Calculated properties

NdScSn (I4/mmm, no. 139) by DFT-r2SCAN → bulk modulus K 64 GPa